DFT results

r²SCAN gives MnFe7 [Im-3m, #229] a calculated density of 7.64 g/cm^3, a decomposition energy (negative if stable) of 64 meV per atom, a cohesive energy Ec of 4.42 eV per atom and a N(EF) of 0.59 per eV per atom.
r²SCAN predicts that Sr5O3 [P4/nmm, #129] has a calculated density of 3.58 g/cm^3, a cohesive energy Ec of 4.31 eV per atom and a N(EF) of 0.444 per eV per atom.
r²SCAN predicts that BaIr2S4 [P21/m, #11] (no spin) has a calculated density of 7.13 g/cm^3, a cohesive energy Ec of 5.01 eV per atom and a N(EF) of 0.053 per eV per atom.
r2SCAN+U gives ZnSc2CrO6 [P-1, #2] a calculated density of 4.53 g/cm^3 and a decomposition energy (negative if stable) of 61 meV per atom.
r²SCAN predicts that Th2Tc3Co [C2/m, #12] has a calculated density of 12.05 g/cm^3, a decomposition energy (negative if stable) of 13 meV per atom, a cohesive energy Ec of 6.01 eV per atom and a N(EF) of 0.64 per eV per atom.
r²SCAN predicts that GeRu2O6 [P2/c, #13] has a calculated density of 6.74 g/cm^3, a decomposition energy (negative if stable) of 8 meV per atom and a cohesive energy Ec of 5.12 eV per atom.
r²SCAN gives Ca2Pd2O5 [P21/c, #14] a calculated density of 5.61 g/cm^3, a decomposition energy (negative if stable) of 13 meV per atom and a cohesive energy Ec of 4.76 eV per atom.
r²SCAN predicts that MnFeHfN3 [Pmn21, #31] has a calculated density of 7.92 g/cm^3, a decomposition energy (negative if stable) of 79 meV per atom and a cohesive energy Ec of 5.65 eV per atom.
r²SCAN gives Cs9Os4O21 [P1, #1] a calculated density of 4.84 g/cm^3, a decomposition energy (negative if stable) of 59 meV per atom and a cohesive energy Ec of 4.30 eV per atom.
r2SCAN+rVV10 predicts that HgCd3S4 [P-43m] has a calculated density of 5.50 g/cm^3, a decomposition energy (negative if stable) of 15 meV per atom and a cohesive energy Ec of 2.75 eV per atom.
r2SCAN+rVV10 predicts that Ag3Ga2P3 [Pm, #6] has a calculated density of 6.13 g/cm^3, a decomposition energy (negative if stable) of 62 meV per atom, a cohesive energy Ec of 3.48 eV per atom and a N(EF) of 0.14 per eV per atom.
r²SCAN predicts that La2NbO4 [I4/m, #87] has a calculated density of 6.10 g/cm^3, a decomposition energy (negative if stable) of 82 meV per atom and a cohesive energy Ec of 6.88 eV per atom.
r2SCAN+rVV10 gives RbInO2 [I-42d, #122] a calculated density of 5.14 g/cm^3, a decomposition energy (negative if stable) of 84 meV per atom and a cohesive energy Ec of 4.02 eV per atom.
r²SCAN gives Mn5Pt2S12 [I41/amd, #141] a calculated density of 4.77 g/cm^3, a decomposition energy (negative if stable) of 46 meV per atom, a cohesive energy Ec of 4.02 eV per atom and a N(EF) of 0.30 per eV per atom.
r²SCAN gives Cs4AgBiTe [R3m] a calculated density of 4.25 g/cm^3 and a cohesive energy Ec of 2.16 eV per atom.
r2SCAN+U predicts that Li2V3O5 [P41, #76] has a calculated density of 4.54 g/cm^3 and a decomposition energy (negative if stable) of 0 meV per atom.
r2SCAN+rVV10 gives Al2SnAs2 [P21/c] a calculated density of 4.44 g/cm^3, a decomposition energy (negative if stable) of 65 meV per atom, a cohesive energy Ec of 3.84 eV per atom and a N(EF) of 0.10 per eV per atom.
r2SCAN+rVV10 gives Na3In3Sn5 [P-43m, #215] a calculated density of 5.22 g/cm^3, a decomposition energy (negative if stable) of 52 meV per atom, a cohesive energy Ec of 2.77 eV per atom and a N(EF) of 0.06 per eV per atom.
r²SCAN predicts that Ce2H4Se [R-3m, #166] has a calculated density of 5.85 g/cm^3 and a cohesive energy Ec of 3.92 eV per atom.
r2SCAN+rVV10 predicts that Bi2TeS2 [Pnma, #62] has a calculated density of 7.19 g/cm^3 and a cohesive energy Ec of 3.10 eV per atom.
r²SCAN gives LaAu2InO4 [P-3c1, #165] a calculated density of 9.05 g/cm^3, a decomposition energy (negative if stable) of 196 meV per atom and a cohesive energy Ec of 4.71 eV per atom.
r²SCAN predicts that Ga8Si [Pmna, #53] has a calculated density of 5.62 g/cm^3, a decomposition energy (negative if stable) of 30 meV per atom, a cohesive energy Ec of 3.01 eV per atom and a N(EF) of 0.14 per eV per atom.
r²SCAN predicts that TaBeB [P-62m, #189] has a calculated density of 10.84 g/cm^3, a cohesive energy Ec of 6.41 eV per atom and a N(EF) of 0.188 per eV per atom.
r²SCAN predicts that SrLa3SbSe4 [Pnma] has a calculated density of 5.65 g/cm^3, a decomposition energy (negative if stable) of 116 meV per atom and a cohesive energy Ec of 4.98 eV per atom.
r2SCAN+U predicts that GaVF3 [Imma, #74] has a calculated density of 4.24 g/cm^3 and a decomposition energy (negative if stable) of 185 meV per atom.
r2SCAN+U gives Y4Co3TiO14 [R-3m, #166] a calculated density of 5.51 g/cm^3 and a decomposition energy (negative if stable) of 48 meV per atom.
r2SCAN+U predicts that Ni2Ga2O5 [P2] has a calculated density of 6.27 g/cm^3 and a decomposition energy (negative if stable) of 41 meV per atom.
r²SCAN predicts that Ti9Fe2Ru18B8 [P4/mbm, #127] has a calculated density of 8.90 g/cm^3, a decomposition energy (negative if stable) of 2 meV per atom, a cohesive energy Ec of 6.40 eV per atom and a N(EF) of 0.28 per eV per atom.
r²SCAN predicts that LaAl4Si3 [P-1, #2] has a calculated density of 3.33 g/cm^3, a cohesive energy Ec of 4.23 eV per atom and a N(EF) of 0.377 per eV per atom.
optB86b-vdW predicts that NaLi3Bi2 [P-3m1] has a calculated density of 5.09 g/cm^3, a decomposition energy (negative if stable) of 136 meV per atom and a N(EF) of 0.24 per eV per atom.
r²SCAN gives La3AgO5 [Pbcm] a calculated density of 5.92 g/cm^3, a decomposition energy (negative if stable) of 15 meV per atom and a cohesive energy Ec of 6.30 eV per atom.
r2SCAN+U predicts that KFe5Ti5F36 [P2/m] has a calculated density of 2.88 g/cm^3 and a decomposition energy (negative if stable) of 24 meV per atom.